[RPBE//rev-vdW-DF2] adsorbed N2 on Me-amd-precovered (2.5 nm⁻²) Rh(111), 1.57 nm² cell, Me-amd: N,N'-dimethylacetamidinate (remark: the same calculation in rev-vdW-DF2 missed its lab check on clean surfaces; the clean surface's cell may differ in width): change in adsorption energy from the clean surface (positive if weaker) = 0.13 eV
[r2SCAN+rVV10//rev-vdW-DF2] NO adsorbed on the (111) surface of iridium precovered with 1.9 hfac per nm², 1.61 nm² cell, hfac: hexafluoroacetylacetonate (remark: the same calculation in rev-vdW-DF2 missed its lab check on clean surfaces; the clean surface's cell may differ in width): change in adsorption energy from the clean surface (positive if weaker) = 0.13 eV
[rev-vdW-DF2] SiH3CH3(ads) on CoSi(100) (Co/Si-terminated, precovered with Cp at 1.9 × 10¹⁴ cm⁻²), 1.56 nm² cell (remark: this method missed its lab check on clean surfaces; it may split as it lands; the clean surface's cell may differ in width): change in adsorption energy from the clean surface (positive if weaker) = 0.00 eV
[r2SCAN+rVV10//rev-vdW-DF2] CH3OH adsorbed on the Mo(110) surface with 2.3 preadsorbed acetylacetonate ligands per nm², 1.75 nm² cell, acac: acetylacetonate (remark: the same calculation in rev-vdW-DF2 missed its lab check on clean surfaces; the layer has a lower arrangement that the search missed; the clean surface's cell may differ in width): change in adsorption energy from the clean surface (positive if weaker) = -0.13 eV
[RPBE//rev-vdW-DF2] AlH3(N(CH3)3) adsorbed on Al-terminated θ-CuAl2(001) precovered with 0.5 iPr-amd per nm², 1.83 nm² cell, iPr-amd: N,N'-diisopropylacetamidinate (remark: the same calculation in rev-vdW-DF2 missed its lab check on clean surfaces; the clean surface's cell may differ in width): change in adsorption energy from the clean surface (positive if weaker) = 0.18 eV
[optB88-vdW//rev-vdW-DF2] Si3H8 adsorbate on delta-Ni2Si(100) indexed with b < a < c, Ni termination, precovered with CO at 5.7 nm⁻², 1.05 nm² cell (remark: the same calculation in rev-vdW-DF2 missed its lab check on clean surfaces; the layer rearranges into a higher form than its reference, and a lower one may exist; it may split as it lands; an adsorbate has partly split): change in adsorption energy from the clean surface (positive if weaker) = 1.76 eV
[optB88-vdW//rev-vdW-DF2] Nb(CH3)3Cl2 adsorbed on Si-terminated NbSi2(10-12) precovered with 6.5 CH3 per nm², 1.53 nm² cell (remark: the same calculation in rev-vdW-DF2 missed its lab check on clean surfaces; the surface itself rearranges; may include a further rebuilding of the surface; it binds differently on the clean surface): change in adsorption energy from the clean surface (positive if weaker) = 0.84 eV
[r2SCAN+rVV10//rev-vdW-DF2] Si3H8 adsorbed on the mixed nickel/silicon-terminated (111) face of NiSi already covered with 8.6 CO species per square nanometer, 1.16 nm² cell (remark: the same calculation in rev-vdW-DF2 missed its lab check on clean surfaces; the surface itself rearranges; an adsorbed state may be short-lived): change in adsorption energy from the clean surface (positive if weaker) = 0.18 eV
[rev-vdW-DF2] chd adsorbed on Ru(0001) precovered with 1.9 (Cp) per nm², 1.59 nm² cell, chd: 1,3-cyclohexadiene (remark: this method missed its lab check on clean surfaces; the clean surface's cell may differ in width): change in adsorption energy from the clean surface (positive if weaker) = 0.42 eV
[rev-vdW-DF2] H2 on Al/Sc-terminated Al3Sc(111) with 8.6 preadsorbed Cl atoms/nm², 1.16 nm² cell (remark: this method missed its lab check on clean surfaces; it binds differently on the clean surface): change in adsorption energy from the clean surface (positive if weaker) = 0.22 eV
[rev-vdW-DF2] RhCl(CO)2 adsorbed on the mixed aluminum/rhodium-terminated (110) face of RhAl already covered with 3.0 CH3CH(CH2)CH3 species per square nanometer, 1.01 nm² cell (remark: this method missed its lab check on clean surfaces; an adsorbed state may be short-lived; it may split as it lands): change in adsorption energy from the clean surface (positive if weaker) = 0.17 eV
[optB88-vdW//rev-vdW-DF2] CH2CHCH2 adsorbed on the mixed aluminum/iridium-terminated (110) face of IrAl already covered with 5.9 Al(CH3) species per square nanometer, 1.02 nm² cell (remark: the same calculation in rev-vdW-DF2 missed its lab check on clean surfaces; it binds differently on the clean surface): change in adsorption energy from the clean surface (positive if weaker) = 2.06 eV
[rev-vdW-DF2] TaF5 adsorbed on Si-terminated TaSi2(10-12) precovered with 3.9 N(CH3)2 per nm², 1.53 nm² cell (remark: this method missed its lab check on clean surfaces; it binds differently on the clean surface): change in adsorption energy from the clean surface (positive if weaker) = 0.39 eV
[RPBE//rev-vdW-DF2] Ru(CO)4 adsorbed on Ru/Si-terminated CsCl-type RuSi(110) precovered with 6.2 CH3 per nm², 0.97 nm² cell (remark: the same calculation in rev-vdW-DF2 missed its lab check on clean surfaces; the surface itself rearranges; an adsorbed state may be short-lived; it may split as it lands): change in adsorption energy from the clean surface (positive if weaker) = 1.82 eV
[r2SCAN+rVV10//rev-vdW-DF2] AlH3(N(CH3)3) adsorbed on Al-terminated Al3Ta(110) precovered with 8.6 CH3O per nm², 1.4 nm² cell (remark: the same calculation in rev-vdW-DF2 missed its lab check on clean surfaces; an adsorbed state may be short-lived; it may split as it lands; the layer has a lower arrangement that the search missed; it binds differently on the clean surface): change in adsorption energy from the clean surface (positive if weaker) = 1.47 eV
[optB88-vdW//rev-vdW-DF2] WO2 adsorbed on Si-terminated tetragonal WSi2(112) precovered with 12.9 O per nm², 1.24 nm² cell (remark: the same calculation in rev-vdW-DF2 missed its lab check on clean surfaces; the surface itself rearranges; the layer rearranges into a higher form than its reference, and a lower one may exist; may include a further rebuilding of the surface; the clean surface was searched harder than the layer): change in adsorption energy from the clean surface (positive if weaker) = 1.81 eV
[r2SCAN+rVV10//rev-vdW-DF2] MoI4 adsorbed on Si-terminated tetragonal MoSi2(112) precovered with 5.6 I per nm², 1.24 nm² cell (remark: the same calculation in rev-vdW-DF2 missed its lab check on clean surfaces; the surface itself rearranges; an adsorbed state may be short-lived; it may split as it lands; the search may have missed a lower arrangement of the layer; it binds differently on the clean surface): change in adsorption energy from the clean surface (positive if weaker) = 2.90 eV
[RPBE//rev-vdW-DF2] Al(CH3)3 adsorbed on Al-terminated RuAl(100) precovered with 2.5 Me-amd per nm², 1.61 nm² cell, Me-amd: N,N'-dimethylacetamidinate (remark: the same calculation in rev-vdW-DF2 missed its lab check on clean surfaces; the clean surface's cell may differ in width): change in adsorption energy from the clean surface (positive if weaker) = 1.59 eV
[RPBE//rev-vdW-DF2] SiH3Cl adsorbed on Si-terminated MnP-type RhSi(011) (axes b < a < c) precovered with 4.4 PF3 per nm², 1.58 nm² cell (remark: the same calculation in rev-vdW-DF2 missed its lab check on clean surfaces; an adsorbed state may be short-lived; it binds differently on the clean surface): change in adsorption energy from the clean surface (positive if weaker) = 0.22 eV
[rev-vdW-DF2] Ni(dmap)2 adsorbed on Al/Ni-terminated NiAl(110) precovered with 21.9 Ni per nm², 1.64 nm² cell, dmap: 1-dimethylamino-2-propoxide (remark: this method missed its lab check on clean surfaces; it binds differently on the clean surface): change in adsorption energy from the clean surface (positive if weaker) = -0.75 eV